First-principles data

formula  system  theory  Ni 3d weight in the excess-electron MO of the relaxed anion [%]  O 2p weight in the excess-electron MO of the relaxed anion [%]  r.m.s. radius of the attached electron's orbital in the geometry-optimised anion [angstrom]
gaseous Ni(dmae)2  name: bis(2-dimethylaminoethoxo)nickel  ωB97M-V//ωB97X-D3(BJ)  90  8  1.0